Simulation summary

Crystal & Case & Theory & Remark & Result \\
\hline
TiN(111), with a full layer of O in the places of the next N, and H on one O in three, carrying the product of O-H* + Mo(NMe2)4 → O-Mo(NMe2)3* + HNMe2 & reaction Mo(NMe2)3* + H2 → MoH(NMe2)2* + HNMe2, cell footprint 0.93 nm² & optB88-vdW//r²SCAN+rVV10 & not checked against measurements; the precursor's own reaction is doubtful & Ea from the adsorbed state 1.76 eV; saddle-point energy relative to the isolated reactants 1.60 eV; reaction energy from the separated reactants to the separated products 0.64 eV \\
amorphous Si3N4 with 4.3 NH2 and 4.3 NH per nm², carrying the product of N-H* + CoCp2 → N-Co(C5H5)* + CpH & reaction Co(C5H5)* + H2 → CoH(C5H5)* + H* (with that H on an atom that held the fragment), 1.16 nm² cell & ωB97M-V//r²SCAN+rVV10 & not checked against measurements; its edge-sharing tetrahedra may be unusually reactive; one patch of a glass that a learned potential made; the precursor's own reaction is doubtful; the reference surface relaxed to a lower form; the slab has a lower form & saddle-point energy relative to the isolated reactants 0.46 eV; energy change from isolated reactants to adsorbed products, surface annealed -0.74 eV \\
clean Ru(0001) & tris(acetylacetonato)ruthenium adsorbed on a full inhibitor layer of acetic acid (bound by AcOH → C2H3O2* + ½ H2; 7.6 per nm²), cell footprint 1.57 nm² & rev-vdW-DF2//r²SCAN+rVV10 & not checked against measurements & adsorption energy of the intact molecule, negative when bound -0.57 eV \\
clean Cu(111) & reaction HfCl4 → HfCl3* + Cl* at a full inhibitor layer of butanoic acid (bound by nPrCOOH → C4H7O2* + ½ H2; 6.1 per nm²), less one molecule per cell,, 1.48 nm² supercell, gas pressure 10 Pa & transition-state theory on optB88-vdW//r²SCAN+rVV10 & not checked against measurements; from a constrained structure, not a true saddle; the inhibitors move aside, over an unknown barrier; the top may be a constrained point on the way into the layer; with estimated vibrations & activation energy for reaction out of the adsorbed state from the Arrhenius equation at 250 °C 0.86 eV; log10 of the first-order rate constant for reaction of the adsorbed species, in s⁻¹, at 250 °C 3.8; log kb (base 10, backward reaction, s⁻¹) at 250 °C -5.5; decadic logarithm of the reaction probability per incident molecule at 250 °C -9.4 \\
amorphous HfO2 with 6.7 OH per nm² & trichloro(cyclopentadienyl)hafnium adsorbed on a full inhibitor layer of acetylacetone (enol) (bound by Hacac + OH* → C5H7O2* + H2O; 3.3 per nm²), 1.19 nm² cell & r²SCAN+rVV10 & one patch of a glass that a learned potential made & minimum Cl(molecule)–H(surface) distance 2.59 Å; height of the precursor Hf atom above the topmost heavy atom of the undisturbed layer 1.8 Å; total Bader charge of the adsorbed molecule 0.00 e \\
α-cristobalite SiO2(101) with 4.9 Si-H per nm² & Mo(CO)6 adsorbed, 1.63 nm² cell & HSE06-D3(BJ)//r²SCAN+rVV10 & not checked against measurements & adsorption energy of the intact molecule, negative when bound -0.51 eV \\
clean Co(0001) & reaction [C3H9O3Si]* + MoCl5 → Cl* + [C3H9O3Si]MoCl4* at a full inhibitor layer of trimethoxy(propyl)silane (bound by Si(nPr)(OMe)3 → SiC6H15O3* + ½ H2; 1.4 per nm²), less one molecule per cell,, cell footprint 1.47 nm² & rev-vdW-DF2//r²SCAN+rVV10 & not checked against measurements; its electronic state is in doubt; other bonds change too & E(adsorbed products) − E(separated reactants) -5.10 eV \\
disordered RuO₂ adlayer on Ru(0001) with surface OH coverage of 3.8 per nm² (model of native RuOx on Ru) & reaction O-H* + Mo(NtBu)2(NMe2)2 → O-Mo(NtBu)2(NMe2)* + HNMe2 (Mo(NtBu)2(NMe2)2 = bis(tert-butylimido)bis(dimethylamido)molybdenum), cell footprint 1.57 nm² & r²SCAN+rVV10 & this method missed its lab check on barriers; a lower path may exist; one patch of a glass that a learned potential made & saddle-point energy relative to the isolated reactants -2.76 eV \\